DFT results

1. gaseous Mo(OMe)3⁻, triplet, anion of: trimethoxomolybdenum: B2GP-PLYP-D3(BJ)//ωB97X-D3(BJ) (remark: the singlet is spin-contaminated, so the true gap is probably about twice this) electronic energy of the singlet relative to the triplet 0.43 eV
2. gaseous FeCpCl(CO), name: carbonylchloro(cyclopentadienyl)iron: ωB97M-V//ωB97X-D3(BJ) (remark: the singlet is spin-contaminated, so the true gap may differ much; a ground state's spin is unsure) electronic energy of the singlet relative to the triplet 0.30 eV
3. gaseous TaI2⁺, triplet, cation of: tantalum diiodide: r2SCAN-D4//ωB97X-D3(BJ) (remark: the singlet is spin-contaminated, so the true gap is probably about twice this) electronic energy of the singlet relative to the triplet 0.20 eV
4. gaseous SH⁺, triplet, cation of: sulfanyl radical: ωB97M-V//ωB97X-D3(BJ) (remark: the singlet is spin-contaminated, so the true gap is probably about twice this) electronic energy of the singlet relative to the triplet 0.54 eV
5. gaseous Si(NH2)⁻, triplet, anion of: amidosilicon: B2GP-PLYP-D3(BJ)//ωB97X-D3(BJ) (remark: the singlet is spin-contaminated, so the true gap may differ much; a ground state's spin is unsure; the ion is at best metastable) electronic energy of the singlet relative to the triplet 0.08 eV
6. gaseous SeOBr⁻, triplet, anion of: bromooxoselenium: ωB97M-V//ωB97X-D3(BJ) (remark: a ground state's spin is unsure) electronic energy of the singlet relative to the triplet 0.11 eV
7. gaseous MoCpCl2⁻, triplet, anion of: dichloro(cyclopentadienyl)molybdenum: B2GP-PLYP-D3(BJ)//ωB97X-D3(BJ) (remark: the singlet is spin-contaminated, so the true gap may differ much) electronic energy of the singlet relative to the triplet 0.33 eV
8. gaseous Pt(OH)2, name: dihydroxoplatinum: B2GP-PLYP-D3(BJ)//ωB97X-D3(BJ) (remark: the singlet is spin-contaminated, so the true gap may differ much; a ground state's spin is unsure) electronic energy of the singlet relative to the triplet 0.08 eV
9. gaseous IrF3(OH)⁻, triplet, anion of: trifluoro(hydroxo)iridium: r2SCAN-D4//ωB97X-D3(BJ) (remark: the singlet is spin-contaminated, so the true gap is probably about twice this) electronic energy of the singlet relative to the triplet 0.31 eV
10. gaseous ZrFCl, name: chlorofluorozirconium: ωB97M-V//ωB97X-D3(BJ) (remark: the singlet is spin-contaminated, so the true gap is probably about twice this) electronic energy of the singlet relative to the triplet 0.11 eV
11. gaseous VO2⁻, triplet, anion of: vanadium dioxide: PBE0-D3(BJ)//ωB97X-D3(BJ) (remark: the singlet is spin-contaminated, so the true gap is probably about twice this) electronic energy of the singlet relative to the triplet 0.31 eV
12. gaseous SeCl⁺, triplet, cation of: selenium monochloride: B2GP-PLYP-D3(BJ)//ωB97X-D3(BJ) (remark: the singlet is spin-contaminated, so the true gap is probably about twice this) electronic energy of the singlet relative to the triplet 0.35 eV
13. gaseous RhCl(OH)⁻, triplet, anion of: chloro(hydroxo)rhodium: r2SCAN-D4//ωB97X-D3(BJ) (remark: the singlet is spin-contaminated, so the true gap is probably about twice this) electronic energy of the singlet relative to the triplet 0.40 eV
14. gaseous Ru(dmpd)⁻, triplet, anion of: (2,4-dimethylpentadienyl)ruthenium: r2SCAN-D4//ωB97X-D3(BJ) (remark: the singlet is spin-contaminated, so the true gap is probably about twice this) electronic energy of the singlet relative to the triplet 0.28 eV
15. gaseous Ir(EtCp)(CO), name: carbonyl(ethylcyclopentadienyl)iridium: B2GP-PLYP-D3(BJ)//ωB97X-D3(BJ) (remark: the singlet is spin-contaminated, so the true gap may differ much; a ground state's spin is unsure) electronic energy of the singlet relative to the triplet 0.00 eV
16. gaseous WCl5(OH2)⁻, triplet, anion of: aquapentachlorotungsten: PBE0-D3(BJ)//ωB97X-D3(BJ) (remark: the singlet is spin-contaminated, so the true gap is probably about twice this) electronic energy of the singlet relative to the triplet 0.33 eV
17. gaseous ZrCpBr2⁻, triplet, anion of: dibromo(cyclopentadienyl)zirconium: ωB97M-V//ωB97X-D3(BJ) (remark: the singlet is spin-contaminated, so the true gap may differ much; a ground state's spin is unsure) electronic energy of the singlet relative to the triplet 0.13 eV
18. gaseous Zn(NEtMe)⁺, triplet, cation of: (ethylmethylamido)zinc: ωB97M-V//ωB97X-D3(BJ) (remark: the singlet is spin-contaminated, so the true gap is probably about twice this; the ion is at best metastable) electronic energy of the singlet relative to the triplet 0.11 eV
19. gaseous Rh(NMe2), name: (dimethylamido)rhodium: B2GP-PLYP-D3(BJ)//ωB97X-D3(BJ) (remark: the singlet is spin-contaminated, so the true gap is probably about twice this) electronic energy of the singlet relative to the triplet 0.16 eV
20. gaseous Rh(EtCp), name: (ethylcyclopentadienyl)rhodium: ωB97M-V//ωB97X-D3(BJ) (remark: the singlet is spin-contaminated, so the true gap is probably about twice this) electronic energy of the singlet relative to the triplet 0.25 eV
21. gaseous TiCpH, name: (cyclopentadienyl)hydridotitanium: r2SCAN-D4//ωB97X-D3(BJ) (remark: the singlet is spin-contaminated, so the true gap is probably about twice this) electronic energy of the singlet relative to the triplet 0.36 eV
22. gaseous Mo(C4H6), name: (butadiene)molybdenum: PBE0-D3(BJ)//ωB97X-D3(BJ) (remark: the singlet is spin-contaminated, so the true gap is probably about twice this; a ground state's spin is unsure) electronic energy of the singlet relative to the triplet 0.32 eV
23. gaseous OsOCl⁺, triplet, cation of: chlorooxoosmium: ωB97M-V//ωB97X-D3(BJ) (remark: the singlet is spin-contaminated, so the true gap may differ much; a ground state's spin is unsure) electronic energy of the singlet relative to the triplet 0.03 eV
24. gaseous MoBr3⁺, triplet, cation of: molybdenum tribromide: B2GP-PLYP-D3(BJ)//ωB97X-D3(BJ) (remark: the singlet is spin-contaminated, so the true gap may differ much) electronic energy of the singlet relative to the triplet 0.24 eV
25. gaseous RuBr2(CO), name: dibromo(carbonyl)ruthenium: B2GP-PLYP-D3(BJ)//ωB97X-D3(BJ) (remark: the singlet is spin-contaminated, so the true gap may differ much) electronic energy of the singlet relative to the triplet 0.27 eV
26. gaseous IrClBr3⁻, triplet, anion of: tribromochloroiridium: B2GP-PLYP-D3(BJ)//ωB97X-D3(BJ) (remark: the singlet is spin-contaminated, so the true gap is probably about twice this) electronic energy of the singlet relative to the triplet 0.27 eV
27. gaseous As(CF3), name: (trifluoromethyl)arsenic: PBE0-D3(BJ)//ωB97X-D3(BJ) (remark: the singlet is spin-contaminated, so the true gap is probably about twice this) electronic energy of the singlet relative to the triplet 0.35 eV
28. gaseous CH⁻, triplet, anion of: methylidyne: ωB97M-V//ωB97X-D3(BJ) (remark: the singlet is spin-contaminated, so the true gap is probably about twice this) electronic energy of the singlet relative to the triplet 0.48 eV
29. gaseous Ru(PMe3), name: (trimethylphosphine)ruthenium: ωB97M-V//ωB97X-D3(BJ) (remark: the singlet is spin-contaminated, so the true gap is probably about twice this) electronic energy of the singlet relative to the triplet 0.32 eV
30. gaseous Ta(NEtMe), name: (ethylmethylamido)tantalum: ωB97M-V//ωB97X-D3(BJ) (remark: the singlet is spin-contaminated, so the true gap is probably about twice this) electronic energy of the singlet relative to the triplet 0.32 eV
31. gaseous Si(NHMe)⁻, triplet, anion of: (methylamido)silicon: B2GP-PLYP-D3(BJ)//ωB97X-D3(BJ) (remark: a ground state's spin is unsure; the ion is at best metastable) electronic energy of the singlet relative to the triplet 0.06 eV
32. gaseous ZrH2, name: zirconium dihydride: r2SCAN-D4//ωB97X-D3(BJ) (remark: the singlet is spin-contaminated, so the true gap is probably about twice this) electronic energy of the singlet relative to the triplet 0.15 eV